Compound	Space group	System	Theory	Remark	Result
CdGe$_2$Br$_6$	#164	-	PBE	doubtful: it includes the strain energy of another functional's geometry	ΔH$_f$ -0.77 eV/atom
Pd$_5$CoSi$_2$Ge	#6	-	PBE	doubtful: it includes the strain energy of another functional's geometry	ΔH$_f$ -0.54 eV/atom
MnSi2O5	C2/c	spins alternating (001) planes	PBEsol	-	V/N 9.8 A^3/atom
NaBi	#123	-	SevenNet-l3i5 (machine-learned potential)	-	V/N 29.1 A^3/atom
ScZrVMn	#47	+2.25% shear strain between [100] and [010]	PBEsol	not the ground state	magnetic moment 1.02 Bohr magnetons per atom
TiTaNbN3	P3m1	-	PET-OMat-S (machine-learned potential)	-	K$_0$ 282 GPa
Ba$_3$ZrPb$_2$O$_9$	#164	-	PW91	-	V/N 16.1 A^3/atom
WMoSe2Te2	P-6m2	+0.5% biaxial strain in the (0001) plane	PBE+D3(BJ)	-	V/N 22.0 A^3/atom
Ge3Si	R3m	-1% biaxial strain in the (10-10) plane	PBE	-	wavenumber of the lowest-lying optical phonon at the Brillouin zone centre (negative if imaginary) 65.28 cm⁻¹
berlinite-type GaPO$_4$	-	-	PBE	doubtful	hole effective mass (harmonic mean over directions) 6.712 m0
Sn$_2$GeTe$_3$	#164	+2% biaxial strain in the (11-20) plane	r²SCAN	doubtful	ΔE vs. the undeformed cell 7.427 meV/atom
WMoSe4	Pmma	-	r2SCAN+D3(BJ)	-	V/N 20.5 A^3/atom